PET-MAD, on structures that it relaxed and DFT didn't run on Mo5GeB2 in I4/mcm, (001) surface (remark: on the Mo side of (001), next to Mo) finished: ΔE‡(CO* dissociation, MLIP//MLIP) = 0.61 eV, transition-state energy for CO dissociation (MLIP energies and geometries) = -2.06 eV, co-adsorption energy of neighbouring CO fragments from a machine-learning interatomic potential at its own optimised geometries = -4.19 eV
PET-MAD, on structures that it relaxed and DFT didn't run on Mn6Co5Ge in P3m1, (0001) surface (remark: on the Co side of (0001), next to Co and Mn) finished: ΔE‡(CO* dissociation, MLIP//MLIP) = 1.02 eV, transition-state energy for CO dissociation (MLIP energies and geometries) = -1.45 eV, co-adsorption energy of neighbouring CO fragments from a machine-learning interatomic potential at its own optimised geometries = -2.42 eV
PET-MAD, on structures that it relaxed and DFT didn't run on Hf3Pd2In3(10-10) surface in P-62m, no. 189 (remark: on (10−10), C next to Hf and In, O to Hf) finished: ΔE‡(CO* dissociation, MLIP//MLIP) = 1.61 eV, transition-state energy for CO dissociation (MLIP energies and geometries) = -1.18 eV
PET-MAD, on structures that it relaxed and DFT didn't run on dicobalt boride (Co2B) in I4/mcm, no. 140, (211) surface plane (remark: on (211), C next to Co, O to B and Co) finished: ΔE‡(CO* dissociation, MLIP//MLIP) = 2.15 eV, transition-state energy for CO dissociation (MLIP energies and geometries) = -0.15 eV, co-adsorption energy of neighbouring CO fragments from a machine-learning interatomic potential at its own optimised geometries = -1.06 eV
PET-MAD, on structures that it relaxed and DFT didn't run on Zr2ZnAs in P21/m, (100) surface (remark: on (100), C next to Zr, O to Zn and Zr) finished: ΔE‡(CO* dissociation, MLIP//MLIP) = 0.21 eV